Simulation summary

According to r²SCAN on HSE06 geometries, a substitutional Ga impurity at the Hf site neighboring a substitutional Ta impurity at the Hf site in ordered Hf0.5Zr0.5O2 in Pc, no. 7 (polar orthorhombic phase, Hf and Zr in alternate (001) planes, charge -1, spin 1/2, about C1 symmetry, nucleus: Ga with 6 O at 1.94 to 2.24 Å, part of the defect, 3.69 Å from the atom with the most spin) has a nuclear quadrupole coupling constant (NQCC) of gallium-69 of 8.63 MHz and a Voronoi atomic spin population ρ of 0.001 electrons. At the HSE06 level, a substitutional Re impurity at the Ga site in wurtzite GaN in P63mc, no. 186 (charge +3, spin 1/2, about Cs symmetry, nucleus: Ga with 4 N at 1.91 to 2.08 Å, 3.25 Å from the atom with the most spin, mean of 2 alike) shows a nuclear quadrupole coupling constant (NQCC) of gallium-69 of 43.4 MHz, a quadrupole asymmetry parameter of 0.23, a Voronoi atomic spin population ρ of 0.012 electrons, a Ns↑ − Ns↓ in the atom's PAW sphere of 0.004 electrons, a p contribution to the site's PAW-sphere spin magnetisation of 0.009 electrons and a d-orbital spin population in the atom's PAW sphere of 0.002 electrons. At the DD-PBE0 on HSE06 geometries level, a substitutional F impurity at the O site neighboring a substitutional Li impurity at the Ga site in monoclinic Ga2O3 (charge +1, spin 1, on the Ga site with 4 O at a mean 1.84 Å and the O site with 3 Ga at a mean 1.91 Å, about Cs symmetry, nucleus: Ga with 4 O at 1.82 to 1.89 Å, 1.89 Å from the atom with the most spin, mean of 2 alike) (remark: the sign means little, as η is near 1) shows a nuclear quadrupole coupling constant (NQCC) of gallium-69 of 24.1 MHz. According to HSE06, a substitutional Ga impurity at the Zr site neighboring a substitutional Si impurity at the Zr site in monoclinic ZrO2 in P21/c, no. 14 (charge 0, spin 1/2, about C1 symmetry, nucleus: Ga with 6 O at 1.92 to 2.10 Å, part of the defect, 4.93 Å from the atom with the most spin) (remark: a lower, rearranged state exists) has a nuclear quadrupole coupling constant (NQCC) of gallium-69 of 20.6 MHz, a quadrupole asymmetry parameter of 0.45 and a Voronoi atomic spin population ρ of 0.000 electrons. At the PBEsol on HSE06 geometries level, a substitutional Ga impurity at the Si site neighboring a substitutional Zr impurity at the Si site in α-quartz SiO2 in P3221, no. 154 (charge 0, spin 1/2, about C1 symmetry, nucleus: Ga with 4 O at 1.75 to 1.93 Å, part of the defect, 1.93 Å from the atom with the most spin) (remark: HSE06, which gave the structure, may spread the hole too far) shows a nuclear quadrupole coupling constant (NQCC) of gallium-69 of 51.4 MHz and a Voronoi atomic spin population ρ of -0.008 electrons. At the HSE06 level, a vacancy on the O sublattice neighboring a vacancy on the O sublattice in monoclinic InGaZnO4 in P2/m, no. 10 (Ga and Zn ordered in rows, charge +1, spin 1/2, on the O site with 3 In and 1 Zn at a mean 2.12 Å and the O site with 3 In and 1 Zn at a mean 2.12 Å, about C2h symmetry, nucleus: Ga with 5 O at 1.88 to 2.15 Å, 3.62 Å from the atom with the most spin, mean of 4 alike) (remark: this charge is never the stable one) shows a nuclear quadrupole coupling constant (NQCC) of gallium-69 of 8.45 MHz, a quadrupole asymmetry parameter of 0.50, a Voronoi atomic spin population ρ of 0.001 electrons and a Ns↑ − Ns↓ in the atom's PAW sphere of 0.001 electrons.